Computed values

[HSE06 on r²SCAN geometries] amorphous gallium-zinc oxide (5:1 Ga:Zn), Ga atom (neighbours O at 1.92, 1.94, 2.01 and 2.11 Å; H at 1.71 Å; nearest metal Ga at 2.85 Å; 1.71 Å from the defect) at interstitial H (charge -1; as H on metal; nearest metals Ga at 1.7 Å, Zn at 1.7 Å, Ga at 3.0 Å, Ga at 3.1 Å and Ga at 3.2 Å) (remark: such values missed their lab check; a learned potential made the glass; usually not the lowest form at this charge; includes a lasting rearrangement of the glass): quadrupole coupling C_Q of ⁷¹Ga = 16.7 MHz, field-gradient asymmetry η = 0.63
[r²SCAN] amorphous In-Ga oxide (In:Ga = 1:5), Ga atom (neighbours O at 1.84, 1.90 and 1.90 Å; H at 1.53 Å; nearest metal Ga at 3.00 Å; 1.53 Å from the defect) at interstitial H (charge -1; as H on metal; nearest metals Ga at 1.5 Å, Ga at 2.7 Å, Ga at 2.9 Å, In at 3.2 Å and Ga at 3.3 Å) (remark: such values missed their lab check; a learned potential made the glass; usually not the lowest form at this charge; includes a lasting rearrangement of the glass): quadrupole coupling C_Q of ⁷¹Ga = -28.5 MHz, field-gradient asymmetry η = 0.67
[HSE06 on r²SCAN geometries] non-crystalline Ga₂O₃, Ga atom (bonded to 4 O; to 5 O without the defect; 2.25 Å from the defect) at an O vacancy (charge 0; the missing O was bonded to 3 Ga; nearest metals Ga at 1.4 Å, Ga at 1.8 Å, Ga at 2.2 Å, Ga at 2.8 Å and Ga at 3.0 Å) (remark: such values missed their lab check; a learned potential made the glass): quadrupole coupling C_Q of ⁷¹Ga = 26.7 MHz